Simulation summary

At the r²SCAN level, C substituting for O, with F added, near the a-SiO2/a-InGaZnO4 interface (z = 1.7 Å into amorphous InGaZnO4, with z = 0 at interface 1) (remark: one site in one model; one charge is only metastable; the passivant doesn't stay bonded at the defect; includes a wider rearrangement of the stack; an unsure charge correction; the same calculation in HSE06 missed its lab check) shows a thermodynamic transition level ε(+5/+4) relative to the valence band maximum of amorphous InGaZnO4 of 3.16 eV and a thermodynamic transition level ε(+3/+2) relative to the valence band maximum of amorphous InGaZnO4 of 3.44 eV.
At the HSE06 level, C substituting for O, with H added, near the a-HfO2/a-InGaZnO4 interface (z = 3.1 Å into amorphous InGaZnO4, with z = 0 at interface 1) (remark: one site in one model; one charge is only metastable; the passivant doesn't stay bonded at the defect; includes a wider rearrangement of the stack; its depth differs with its charge; this method missed its lab check) shows a thermodynamic transition level ε(+3/+2) relative to the valence band maximum of amorphous InGaZnO4 of 4.44 eV.
According to TASK, a V_O complex with 2 N replacing 2 neighboring O, near the a-Al2O3/a-InGaZnO4 interface (z = 5.1 Å into amorphous Al2O3, with z = 0 at interface 1) (remark: one site in one model; the glass itself may hold the carrier; the defect moves or rebonds away from this site; includes a wider rearrangement of the stack; an unsure charge correction; the same calculation in HSE06 missed its lab check) has a thermodynamic transition level ε(+5/+3) relative to the valence band maximum of amorphous InGaZnO4 of 0.39 eV.